Simulation summary

Task: estimate the CCSD(T)//ωB97X-D3(BJ) result for the gas-phase ion-pair formation e⁻ + ZrCl2(OH) → ZrCl(OH)⁺ + Cl⁻ + e⁻ (remark: not checked against measurements).
Answer: thermodynamic threshold (T = 0 K) 8.57 eV

Task: estimate the transition-state theory on optB88-vdW//r2SCAN+rVV10 result for HfI4 adsorbed on a full inhibitor layer of pyridine (bound by pyridine → C5H4N* + ½ H2; 4.7 per nm²), less one molecule per cell, on clean copper (111) surface (supercell area of 1.48 nm²) (remark: not checked against measurements; the inhibitors move aside, over an unknown barrier; with estimated vibrations).
Answer: activation energy of non-dissociative desorption at 250 °C (Arrhenius) 1.15 eV, log10 of the first-order rate constant for molecular desorption in s⁻¹ at 150 °C 4.5, log10 of the first-order rate constant for molecular desorption in s⁻¹ at 250 °C 7.1 and log10 of the first-order rate constant for molecular desorption in s⁻¹ at 350 °C 8.9

Q: What does HSE06 (relaxed in HSE06) give for O vacancy in low-density a-InGaZnO4 (density 5.53 g/cm³) (structure 2, 168 atoms per cell) (remark: a learned potential made the glass; not checked against measurements)?
A: The percolation barrier for migration, referenced to the deepest site, charge +2 is 1.66 eV.

Task: estimate the GGA-PBEsol result for the band of the Si-O stretch of OH bonded to Si (mixed with the bend of OH bonded to Si; motion of the slab's own bonds; 4 modes per cell) at the reacting site before the step O-H* + GaMe3 → O-GaMe2* + CH4 on SiO2(101) (α-cristobalite, 4.9 single silanols/nm²) (simulation cell of 1.6 nm²) (remark: such values missed their lab check in r2SCAN+rVV10).
Answer: intensity-weighted band center in the harmonic approximation 905 cm^-1

Task: estimate the ωB97M-V/SMD//B3LYP-D4 result for the aqueous cleavage of the Si-H bond of Si(SiH3)3-H (a cluster model of silicon) by F⁻ (3 further explicit waters, etchant at 1 mol/L, direct path with no adduct) (remark: this method missed its lab check).
Answer: ΔG‡ at 25 °C (maximum rise in G from the reactants or any prior minimum) 129.8 kJ/mol, lg(k/s⁻¹) per bond from Eyring theory at 25 °C and c(etchant) = 1 mol/L -9.9 and log k_2 (Eyring, per bond, k_2 in M⁻¹ s⁻¹, 25 °C, infinite dilution) -9.9

Q: What does harmonic transition-state theory on r2SCAN+rVV10//rev-vdW-DF2 give for the reaction CN* → C* + N* on Ni-terminated δ-Ni2Si(100) (axes b < a < c) (remark: the same calculation in rev-vdW-DF2 missed its lab check on barriers; the surface itself rearranges; a much lower path may exist)?
A: The log10 k_f(200 °C) in s⁻¹ is -18.0, the log10 k_f(300 °C) in s⁻¹ is -12.7, the log10 k_f(400 °C) in s⁻¹ is -9.0 and the log10 of the site-normalized backward rate constant in s⁻¹ at unit coverages, 300 °C is -0.6.

Q: What does r²SCAN give for interstitial H in amorphous In-Ga oxide (In:Ga = 1:2) (mean over O sites bonded to 3 In) (remark: a learned potential made the glass; not checked against measurements)?
A: The E − ⟨E⟩ over O sites at q = +1 is -0.23 eV.

Task: estimate the RPBE//rev-vdW-DF2 result for CH3CH(CH3)NH2(ads) on NiSi(111) with Ni/Si termination (remark: the same calculation in rev-vdW-DF2 missed its lab check).
Answer: E_ads (negative if bound) -0.79 eV and formation energy relative to CH4(g), NH3(g) and H2(g) 1.77 eV

Task: estimate the r²SCAN result for Si at the Σ7 symmetric tilt GB with (321) boundary plane and [-111] rotation axis in fcc Rh (Rh substitutional site, 1.4 Å off the boundary plane, 1 solute/0.81 nm²) (remark: this method missed its lab check).
Answer: energy change on moving the solute from a substitutional site in bulk Rh to the segregation site -0.18 eV

Task: estimate the ωB97M-V//ωB97X-D3(BJ) result for gaseous RuCl3⁺ (cation of: ruthenium trichloride).
Answer: ground-state 2S + 1 value 3

Task: estimate the r2SCAN+rVV10 result for monoclinic ZrO2, space group P21/c, doped with gallium (12.5% of cation sites) and containing 3.12% compensating oxygen vacancies (in-plane lattice fixed to the polar phase's (001) plane at -2% biaxial strain, most stable orientation of this phase, one Zr28Ga4O62 special quasirandom structure) (remark: not checked against measurements).
Answer: shortest lattice parameter of the pseudocubic cell 4.942 Å, intermediate axis length of the pseudocubic unit cell 5.157 Å and longest pseudocubic lattice constant 5.308 Å

Task: estimate the rev-vdW-DF2 result for the reaction Ti(N(CH3)2)2(NH2)Cl* → Ti(N(CH3)2)2(HCl)(NH)* on N/Ti-terminated TiN(100) (remark: this method puts whole depositions too far uphill).
Answer: reaction energy for separately adsorbed reactants and products 2.49 eV

Q: What does ωB97M-V/SMD//B3LYP-D4 give for the aqueous cleavage of the In-O bond of In(OH)2(H2O)-OIn(OH)2(H2O) (a cluster model of In2O3) by acid hydrolysis with H3O⁺ (3 further explicit waters, etchant at 1 mol/L, hydrolysis) (remark: this method missed its lab check; includes the metal's uptake of water; the metal may hold too few waters; forms with a further bridge, which can be much lower, were left out)?
A: The ΔE_el(separated reactants → reactant complex) is -162.4 kJ/mol, the electronic energy change from isolated reactants to the transition state for indium–oxygen bond cleavage is -110.7 kJ/mol and the electronic energy change from the isolated reactants to the product complex is -126.3 kJ/mol.

Q: What does optB88-vdW//rev-vdW-DF2 give for conversion of surface-bound cyclo[C(C(C)(CH3))CHCHC(CH)CHCH] to cyclo[C(C(C)(CH3))CHCHC(C)CHCH] by O adatoms, with OH* as co-product, on Ru(10-11) (remark: not checked against measurements)?
A: The reaction energy for separately adsorbed reactants and products is 0.47 eV.

Q: What does HSE give for a Si atom (bonded to 4 O at 1.60 to 1.63 Å; 6.2 Å into the amorphous SiO2 from the interface) in a stack of amorphous Y2O3 on amorphous SiO2 (remark: one small model of the interface)?
A: The silicon partial atomic charge (IAO scheme, ground state) is 1.84 e.

Q: What does HSE give for P_Y in yttrium aluminum nitride YAl3N4 (Cm) (alloy with ordered site occupancies) (remark: a further charge may be stable)?
A: The maximum stable charge state, q_max is 2 e and the lowest stable net charge is 0.00 e.

Q: What does GGA-PBEsol give for Mg/Nb co-doped rocksalt GaN with 16.7% Mg and 8.33% Nb on the cation sites (zero stress, one Ga36Mg8Nb4N48 special quasirandom structure (SQS)) (remark: the same calculation in r2SCAN+rVV10 missed its lab check)?
A: The energy relative to the wurtzite phase is 516.1 meV per formula unit.

Task: estimate the B2GP-PLYP-D3(BJ)//ωB97X-D3(BJ) result for ion-pair dissociation of gaseous Hf(NCO) into Hf⁺ and NCO⁻ by electron impact (remark: not checked against measurements; an atom's spin-orbit lowering may be too small).
Answer: thermodynamic threshold (T = 0 K) 8.32 eV

Task: estimate the ωB97X-D3(BJ) result for the product complex of the gas-phase reaction CH3C(O)OH + Si(OCH3)(OSiH3)3 → Si(OH)(OSiH3)3 + CH3OC(CH3)O (singlet; second reactant: a molecular model of a methoxy group; surface modeled: silica).
Answer: hydrogen–oxygen distance for the bond that the reaction cleaves 2.02 Å, Mayer bond order of the reaction's scissile H–O bond 0.04, carbon–oxygen distance for the bond that the reaction cleaves 3.64 Å, Mayer bond order of the reaction's scissile C–O bond 0.00, r_H–O (bond formed during the reaction) 0.97 Å and Mayer bond order of the H–O bond formed in the reaction 0.91

Task: estimate the r2SCAN-D4//PBE0-D3(BJ) result for the gas-phase reaction Sn(SH)4 → Sn(SH)3 + SH (remark: not checked against measurements).
Answer: bond-breaking enthalpy at 298 K 267.4 kJ/mol

Task: estimate the r2SCAN+rVV10 on rescaled r2SCAN geometries result for C trapped at a vacancy in Pt (Fm-3m) (C next to 5 Pt) (remark: not checked against measurements; run without spin, though r2SCAN would give the crystal moments).
Answer: ZPE-uncorrected E_bind(C_i–vacancy) with attraction taken as positive 0.19 eV and zero-point-corrected vacancy binding energy E_bind of interstitial C (ZPE from r2SCAN, positive when binding is favorable) 0.21 eV

Task: estimate the GGA-PBEsol result for (La, F)-codoped ZrO2 in the antipolar Pbca structure (12.5% cation and 6.25% anion substitution, respectively) (zero stress, one Zr28La4O60F4 special quasirandom structure (SQS)) (remark: not checked against measurements).
Answer: ΔE relative to the polar Pca2_1 phase -2.0 meV per formula unit

Task: estimate the r2SCAN+rVV10 result for the reaction GeCl2(g) + Cl* → GeCl3* (insertion in a surface bond) at a surface Si atom on Cl-covered Si(001)-2×1 (2.36 nm² cell) (remark: its k-points omit Γ, so the gap may be too wide).
Answer: ε_HOMO of the starting slab relative to the vacuum level -6.37 eV and slab LUMO energy relative to vacuum before the reaction step -4.53 eV

Task: estimate the harmonic transition-state theory on r2SCAN+rVV10//rev-vdW-DF2 result for the reaction RuCl(CO)2* → RuCl(CO)* + CO* on Al-terminated RuAl(100) (remark: the same calculation in rev-vdW-DF2 missed its lab check on barriers).
Answer: log10 k_f(200 °C) in s⁻¹ -5.9, log10 k_f(300 °C) in s⁻¹ -2.8, log10 k_f(400 °C) in s⁻¹ -0.6 and log10 of the site-normalized backward rate constant in s⁻¹ at unit coverages, 300 °C 8.1

Q: What does ωB97X-D3(BJ) give for the gas-phase reaction HN(CH3)2 + Si(NH2)(OSiH3)3 → NH3 + Si(OSiH3)3(N(CH3)2) (second reactant: a molecular model of an amino group on oxide; surface modeled: silicon oxynitride)?
A: The length of the reacting H–N bond in the first reactant is 1.01 Å, the Mayer bond order (MBO) of the reactive H–N bond in the first reactant is 0.98, the separation between the Si and N atoms of the second reactant's reacting bond is 1.70 Å, the MBO(Si–N) for the reacting bond in the second reactant is 1.31 and the q(Si) (Hirshfeld, reacting atom of reactant 2) is 0.58 e.

Task: estimate the CCSD(T)//PBE0-D3(BJ) result for the gas-phase reaction OsO4 → OsO3 + O (remark: not checked against measurements).
Answer: bond-breaking enthalpy at 298 K 423.7 kJ/mol

Q: What does ωB97M-V//ωB97X-D3(BJ) give for the gas-phase dissociation SiH(NsBu2)⁻ → SiH + NsBu2⁻ (remark: not checked against measurements; more diffuse functions might bind the anion more)?
A: The dissociation energy D_0 is 3.24 eV.

Q: What does B3LYP-D4/C-PCM with 12 explicit outer waters give for [Hf(C4H4O6)(H2O)6]²⁺ in aqueous solution (square antiprismatic, singlet, ligand bound by 1 alcohol O and 1 carboxyl O, protonated at alcohol O and carboxyl O; ligand, in any protonation state: L-tartrate)?
A: The mean bond length from Hf to the ligand's alcohol O is 2.025 Å, the average Hf–O(carboxyl) bond length is 2.211 Å, the mean hafnium–oxygen distance for inner-sphere water ligands is 2.273 Å, the number of hydrogen bonds accepted from the solute by outer-shell water molecules is 11 and the number of HOH···solute hydrogen bonds from the outer waters is 3.

Q: What does ωB97M-V//ωB97X-D3(BJ) give for gaseous RuH2Cl⁺ (quintet, rearranged, cation of: chlorodihydridoruthenium) (remark: a ground state's spin is unsure)?
A: The spin-state splitting E_triplet − E_quintet (no ZPE) is 0.12 eV.

Q: What does HSE give for Cr_Ga in β-gallium sesquioxide (C2/m) (Wyckoff position 4i, 6-fold coordinated by O, average bond length 2.00 Å) (remark: this method missed its lab check on levels)?
A: The free-to-bound emission linewidth at 300 K (electron capture in charge state +1) is 0.71 eV.

Task: estimate the LC-ωPBE result for a Si dangling bond (backed by three Si, a centre of the Pb family) near the interface of Si(001)/SiO2 interface, model 2 (1.2 Å into the Si from interface 2, total charge 0, reaction: Si• + H2 → Si-H + H) (remark: one path at one site in one model; the released atom ends up bonded, not free; the same calculation in HSE06 missed its lab check).
Answer: ΔE_IS vs. DB⁰ + H2(g) 0.35 eV, transition-state energy, E_TS, with the bare neutral dangling bond and H2 in the gas phase as the energy zero 1.11 eV, final-state energy on the reaction path, measured from the unreacted neutral dangling bond and isolated H2 0.24 eV and reaction energy from isolated reactants to isolated products 1.01 eV

Q: What does r2SCAN+rVV10 give for the reaction GaCH3(g) → GaCH3* (adsorption of a growth species) on clean Si(001)-2×1, with its top layer of As (2.36 nm² cell) (remark: a bond of the slab itself opens)?
A: The shortest bond from the adsorbed Ga to the surface's As is 2.43 Å, the Hirshfeld charge of the adsorbed Ga atom is 0.29 e and the Hirshfeld charge of the adsorbed C atom is -0.23 e.